Simulation summary

LAK on r²SCAN geometries predicts that an O atom (bonded to 2 In and 2 Zn; 3.39 Å from the defect) at an O vacancy holding one H (charge -1; as H on metal; the missing O was bonded to 1 Ga and 2 Zn; nearest metals Zn at 1.6 Å, Ga at 1.6 Å, Zn at 2.2 Å, Zn at 2.6 Å and In at 3.3 Å) in amorphous multicomponent oxide with In, Ga and Zn cations in a mole ratio of 2:1:1 (remark: such values missed their lab check; a learned potential made the glass; the structure isn't a minimum in HSE06; it may ionize in a larger cell; metals trap two of the electrons, and in HSE06 such forms are almost never as stable as charge +1) has a ¹⁷O quadrupole coupling C_Q (eQV_zz/h) of 2.04 MHz.
DFT-r2SCAN predicts that a Ga atom (bonded to 5 O; 3.63 Å from the defect) at an O vacancy (charge 0; the missing O was bonded to 2 Ga and 1 Zn; nearest metals Zn at 1.4 Å, Ga at 1.6 Å, Ga at 2.6 Å, Ga at 3.2 Å and Zn at 3.5 Å) in a-InGaZnO4 model prepared by cooling at 3 K/ps (remark: not checked against measurements; a learned potential made the glass; with the core hole its sign may differ) has an initial-state Ga 1s core-level binding energy shift relative to the Ga average in the defect-free film of 0.02 eV and an initial-state chemical shift of the Ga 1s XPS binding energy from the same atom's defect-free value of 0.07 eV.
rev-vdW-DF2//r²SCAN+rVV10 predicts that the reaction O(surface) + Cl2(g) → 2 Cl(surface) + 1/2 O2(g) on previously adsorbate-free (110) face of rutile-structure SnO2 in which 2 chlorine atoms take the place of each of 7.0 oxygen atoms per nm² (1.29 nm² surface cell) (remark: not checked against measurements; a rebuilt layer, which a real surface needn't reach; sensitive to the slab's thickness) has a mean energy of reaction for building up this coverage from zero of -0.13 eV.
B2GP-PLYP-D3(BJ)//ωB97X-D3(BJ) gives the gas-phase ion-pair formation e⁻ + AlMe2(NH2) → AlMe2⁺ + NH2⁻ + e⁻ (remark: not checked against measurements) a thermodynamic threshold (T = 0 K) of 10.11 eV.